DFT results

cubic yttrium sesquioxide (Ia-3, no. 206), Zr_Y–Zr_Y complex, charge 0, on the Y site with 6 O at 2.25 to 2.33 Å, atom: O with 2 Zr at 2.15 Å and 2 Y at 2.26 to 2.33 Å, 2.2 Å from the defect | r2SCAN ΔSCF (remark: such values missed their lab check) | O 1s core-level binding energy shift from the defect-free crystal: 0.37 eV | initial-state term of ΔE_B(O 1s) (defective minus perfect crystal): 0.52 eV | screening contribution to the O 1s binding-energy shift with respect to the pristine crystal: -0.15 eV
α-aluminum(III) oxide (R-3c, no. 167), La_Al–C_Al complex, charge -1, atom: O with 3 Al at 1.77 to 1.86 Å and 1 La at 3.01 Å, 2.5 Å from the defect | PBEsol ΔSCF on r2SCAN geometries (remark: such values missed their lab check) | O 1s core-level binding energy shift from the defect-free crystal: -1.80 eV
monoclinic zirconium(IV) oxide, Ge_Zr–Ga_Zr complex, charge -3, atom: O with 1 Ga at 1.93 Å and 2 Zr at 2.13 to 2.16 Å, 1.9 Å from the defect | HSE06 ΔSCF on r2SCAN geometries (remark: such values missed their lab check) | O 1s BE shift referenced to the same crystallographic site in the pristine host: -1.18 eV | O 1s binding energy minus its site-averaged value in the defect-free lattice: -0.93 eV
HfO2/SiO2 on Si0.75Ge0.25(001) pseudomorphically strained to Si, O atom (bonded to 2 Si at 1.65 to 1.66 Å with an angle of 144°; 3.3 Å from the defect's centre; 2.8 Å into the amorphous SiO2 from the SiO2/HfO2 interface nearest the channel's lower face) at a Si dangling bond (backed by two Ge and one Si) with added S (charge -1; 0.2 Å into the Si0.75Ge0.25 from the Si0.75Ge0.25/SiO2 interface at the channel's lower face) in a stack | PBEsol ΔSCF on HSE06 geometries (remark: atoms' shifts narrowly missed their lab check; one small model of the interface; the alloy is an ordered stand-in) | E_B(O 1s) − mean E_B(O 1s, interior of defect-free a-SiO2 on the upper channel face): -0.04 eV | initial-state part of the O 1s CLS referenced to the defect-free amorphous SiO2 mean line on the channel's upper face: 0.37 eV | screening part of the O 1s core-level binding-energy shift vs. the average line in defect-free a-SiO2 on the channel's upper face: -0.41 eV
amorphous HfO2/amorphous InGaZnO4 heterostructure, O atom (bonded to 1 Ga at 1.84 Å and 2 In at 2.12 to 2.17 Å; 5.5 Å from the defect's centre; 3.4 Å into the amorphous InGaZnO4 from the other interface) at an O vacancy (charge 0; 6.5 Å into the amorphous InGaZnO4 from the interface) in a stack | HSE06 ΔSCF (remark: atoms' shifts narrowly missed their lab check; one small model of the interface) | O 1s BE shift (reference: mean peak position inside the amorphous InGaZnO4, defect absent): -0.03 eV
SiO2 on Si0.5Ge0.5(001) strained to Si, O atom (bonded to 2 Si at 1.61 to 1.65 Å with an angle of 125°; 2.4 Å from the defect's centre; 3.6 Å into the amorphous SiO2 from the interface) at interstitial H (charge -1; 2.0 Å into the amorphous SiO2 from the interface) in a stack | PBEsol ΔSCF on HSE06 geometries (remark: atoms' shifts narrowly missed their lab check; one small model of the interface; the alloy is an ordered stand-in) | O 1s BE shift (reference: mean peak position inside the amorphous SiO2, defect absent): -0.98 eV | O 1s ΔBE (initial-state part, ref. mean BE inside a-SiO2 without the defect): -0.63 eV | final-state contribution to the O 1s core-level shift relative to the mean line inside defect-free amorphous SiO2: -0.35 eV
amorphous In-Zn-O with In:Zn = 1:1, O atom (neighbours Zn at 1.92 Å (which has 4 O), In at 2.10 Å (5 O), In at 2.25 Å (7 O)), defect-free quenched configuration #7 | LAK ΔSCF on r2SCAN geometries (remark: not checked against measurements; a learned potential made the glass) | ΔE_B(O 1s) with respect to the pristine-film O average: -0.28 eV
monoclinic hafnium(IV) oxide, Va_O–Sn_Hf complex, charge -2, on the O site with 3 Hf at 2.04 to 2.14 Å, atom: O with 2 Hf at 1.98 to 2.08 Å and 1 Sn at 2.16 Å, 2.2 Å from the defect | HSE06 ΔSCF on r2SCAN geometries (remark: such values missed their lab check) | O 1s BE shift referenced to the same crystallographic site in the pristine host: -0.97 eV | O 1s binding energy minus its site-averaged value in the defect-free lattice: -1.23 eV
a-SiO2-coated a-InGaZnO4 (model structure 2), O atom (bonded to 2 Si at 1.60 to 1.62 Å with an angle of 131°; 2.3 Å from the defect's centre; 3.8 Å into the amorphous SiO2 from the interface) at an O vacancy with added 2 F (charge 0; 5.3 Å into the amorphous SiO2 from the interface) in a stack | PBEsol ΔSCF on HSE06 geometries (remark: atoms' shifts narrowly missed their lab check; one small model of the interface; includes this model's interface dipole) | O 1s BE shift (reference: mean peak position inside the amorphous InGaZnO4, defect absent): 2.02 eV | O 1s ΔBE (initial-state part, ref. mean BE inside a-InGaZnO4 without the defect): 0.11 eV | final-state contribution to the O 1s core-level shift relative to the mean line inside defect-free amorphous InGaZnO4: 1.91 eV
Al2O3/Si(001) stack, O atom (bonded to 2 Si at 1.65 Å with an angle of 149°; 3.5 Å from the defect's centre; 0.2 Å into the Si from the interface) at an O vacancy (charge 0; 2.8 Å into the amorphous Al2O3 from the interface) in a stack | r2SCAN ΔSCF on HSE06 geometries (remark: atoms' shifts narrowly missed their lab check; one small model of the interface; includes this model's interface dipole) | O 1s BE shift (reference: mean peak position inside the amorphous Al2O3, defect absent): -0.37 eV
amorphous HfO2 film on a monolayer of WS2, O atom (bonded to 3 Hf at 2.01 to 2.28 Å; 2.4 Å from the defect's centre; 3.7 Å into the amorphous HfO2 from the interface) at an O vacancy (charge +2; 2.1 Å into the amorphous HfO2 from the interface) in a stack | PBEsol ΔSCF on HSE06+D3(BJ) geometries (remark: atoms' shifts narrowly missed their lab check; one small model of the interface; includes a wider rearrangement of the stack) | ΔE_B(O 1s) relative to the same atom in the defect-free system: 0.69 eV | O 1s core-level shift in the initial-state approximation, with respect to the same atom in the absence of the defect: 0.74 eV | final-state relaxation contribution to the O 1s BE shift vs. the same atom with no defect: -0.05 eV
amorphous mixed oxide of indium, gallium and zinc in the atomic proportions 3:2:1, O atom (neighbours Ga at 1.84 Å (which has 5 O), Ga at 1.87 Å (5 O), Zn at 1.94 Å (5 O); 2.4 Å from the defect) at interstitial H (charge -1; as H on metal; nearest metals In at 1.8 Å, Ga at 2.5 Å, Zn at 2.7 Å, In at 3.0 Å and Ga at 3.1 Å) | HSE06 ΔSCF on r2SCAN geometries (remark: not checked against measurements; a learned potential made the glass; usually not the lowest form at this charge; without the cell's charged background, about 0.2 eV higher per unit of positive charge) | ΔE_B(O 1s) with respect to the pristine-film O average: -0.48 eV
amorphous HfO2 on amorphous InGa3Zn2O8, O atom (bonded to 3 Hf at 2.05 to 2.30 Å; 2.6 Å from the defect's centre; 1.7 Å into the amorphous HfO2 from the interface) at an O vacancy (charge +2; 1.1 Å into the amorphous HfO2 from the interface) in a stack | HSE06 ΔSCF (remark: atoms' shifts narrowly missed their lab check; one small model of the interface; includes a wider rearrangement of the stack) | O 1s BE shift (reference: mean peak position inside the amorphous HfO2, defect absent): 0.63 eV
α-cristobalite SiO2(101) surface with 4.9 single silanol groups per nm², O atom (in C8H21HfO4; bonded to H, C and Hf; donating an H bond to O) of reacted Hf(OEt)4 (turned into C8H21HfO4 (with H from the slab, on O)), areal coverage of 0.61 per square nanometer | PBEsol ΔSCF on r2SCAN+rVV10 geometries (remark: not checked against measurements; other products may be lower) | core-level O 1s binding-energy shift (relative to O bonded to C and Hf in gaseous Hf(OEt)4, a mean over 4 such atoms): 2.05 eV
magnesium monoxide, Va_Mg–Ti_Mg complex, charge 0, atom: O with 1 Ti at 1.89 Å and 4 Mg at 2.05 to 2.25 Å, 1.9 Å from the defect | HSE06 ΔSCF on r2SCAN geometries (remark: such values missed their lab check) | O 1s core-level binding energy shift from the defect-free crystal: 0.39 eV
amorphous In-Ga-O with In:Ga = 1:2, O atom (neighbours Ga at 1.88 Å (which has 5 O), Ga at 1.92 Å (5 O), In at 2.06 Å (5 O)), defect-free quenched configuration #8 | r2SCAN ΔSCF (remark: not checked against measurements; a learned potential made the glass) | ΔE_B(O 1s) with respect to the pristine-film O average: -0.17 eV
bare h-La2O3(0001), surface O atom (bonded to 2 La, and to C of the adsorbate; 1.6 Å above the adsorbate-free surface's top heavy atom) beside reacted hexafluorobutadiene (split into 3 × F (on La) and C4F3 (on La and O)), areal coverage of 0.83 per square nanometer | HSE06 ΔSCF on r2SCAN+rVV10 geometries (remark: its lab check passed, but had no case like this; the substrate's O line converged slowly; other products may be lower; a little less sure, as it converged slowly) | ΔE_B(O 1s) relative to the substrate line: 4.77 eV
ZrO2/SiO2 bilayer on (001) silicon, O atom (bonded to 2 Si at 1.59 to 1.67 Å with an angle of 139°; 3.5 Å from the defect's centre; 0.8 Å into the amorphous SiO2 from the Si/SiO2 interface at the channel's lower face) at a Si dangling bond (backed by three Si) (charge -1; 0.4 Å into the Si from the Si/SiO2 interface at the channel's lower face) in a stack | PBEsol ΔSCF on HSE06 geometries (remark: atoms' shifts narrowly missed their lab check; one small model of the interface) | E_B(O 1s) − mean E_B(O 1s, interior of defect-free a-SiO2 on the upper channel face): -1.09 eV | initial-state part of the O 1s CLS referenced to the defect-free amorphous SiO2 mean line on the channel's upper face: -0.46 eV | screening part of the O 1s core-level binding-energy shift vs. the average line in defect-free a-SiO2 on the channel's upper face: -0.63 eV
amorphous-phase Ga2O3, O atom (neighbours Ga at 1.90 Å (which has 4 O), Ga at 1.94 Å (4 O), Ga at 1.98 Å (5 O); 1.47 Å from the defect) at an O vacancy (charge +2; the missing O was bonded to 4 Ga; nearest metals Ga at 2.1 Å, Ga at 2.1 Å, Ga at 2.3 Å, Ga at 2.4 Å and Ga at 3.1 Å) | LAK ΔSCF on r2SCAN geometries (remark: not checked against measurements; a learned potential made the glass; without the cell's charged background, about 0.2 eV higher per unit of positive charge) | ΔE_B(O 1s) with respect to the pristine-film O average: 0.64 eV
amorphous HfO2 on amorphous SiO2, O atom (bonded to 4 Hf at 2.03 to 2.69 Å; 4.5 Å from the defect's centre; 5.3 Å into the amorphous HfO2 from the interface) at interstitial H (charge -1; 2.9 Å into the amorphous HfO2 from the interface) in a stack | r2SCAN ΔSCF on HSE06 geometries (remark: atoms' shifts narrowly missed their lab check; one small model of the interface; includes a wider rearrangement of the stack) | O 1s BE shift (reference: mean peak position inside the amorphous HfO2, defect absent): -0.72 eV
SiO2/Si(001) stack, O atom (bonded to 2 Si at 1.60 to 1.62 Å with an angle of 163°; 2.7 Å from the defect's centre; 3.8 Å into the amorphous SiO2 from the interface) at a Si dangling bond (backed by three O) with added CH3 (charge 0; 2.8 Å into the amorphous SiO2 from the interface) in a stack | HSE06 ΔSCF (remark: atoms' shifts narrowly missed their lab check; one small model of the interface) | ΔE_B(O 1s) relative to the same atom in the defect-free system: -0.20 eV
amorphous In-Zn oxide (In:Zn = 1:3), random atom, defect-free | r2SCAN ΔSCF (remark: not checked against measurements; a learned potential made the glass) | average O 1s chemical shift from the mean oxygen binding energy in the defect-free film (56 sites): 0.06 eV | minimum ΔE_B(O 1s) over 56 sites, referenced to the mean for O in the defect-free film: -0.66 eV | shift in O 1s core-electron binding energy (ΔCEBE) from the O average of the film without defects, maximum of 56 sites: 0.59 eV | 1-standard-deviation spread of the O 1s XPS chemical shift over 56 sites: 0.29 eV | ΔBE(O 1s) vs. the defect-free film's O mean, avg. of the 13 sites bonded to 2 In + 2 Zn: 0.07 eV | ΔBE(O 1s) vs. the defect-free film's O mean, avg. of the 4 sites bonded to 3 In + 1 Zn: 0.10 eV
amorphous mixed oxide of indium, gallium and zinc in the atomic proportions 1:3:2, O atom (of a hydroxyl; neighbours Ga at 2.05 Å (which has 3 O), Zn at 2.11 Å (4 O), In at 2.34 Å (6 O); H at 0.983 Å; 0.98 Å from the defect) at interstitial H (charge -1; as a hydroxyl; nearest metals Ga at 2.3 Å, Zn at 2.4 Å, Zn at 2.7 Å, In at 2.8 Å and Ga at 2.8 Å) | LAK ΔSCF on r2SCAN geometries (remark: a learned potential made the glass; metals trap two of the electrons, and in HSE06 such forms are almost never as stable as charge +1; includes a lasting rearrangement of the glass; without the cell's charged background, about 0.2 eV higher per unit of positive charge) | ΔE_B(O 1s) with respect to the pristine-film O average: 1.53 eV
amorphous mixed oxide of indium, gallium and zinc in the atomic proportions 1:2:1, O atom (neighbours Zn at 1.94 Å (which has 4 O), Ga at 1.98 Å (5 O), Zn at 2.08 Å (4 O), Ga at 2.15 Å (5 O); 2.52 Å from the defect) at an O vacancy (charge +2; the missing O was bonded to 1 In and 2 Zn; nearest metals Zn at 2.0 Å, In at 2.0 Å, Zn at 2.1 Å, Ga at 3.5 Å and In at 3.7 Å) | r2SCAN ΔSCF (remark: not checked against measurements; a learned potential made the glass; includes a lasting rearrangement of the glass; without the cell's charged background, about 0.2 eV higher per unit of positive charge) | ΔE_B(O 1s) with respect to the pristine-film O average: 0.36 eV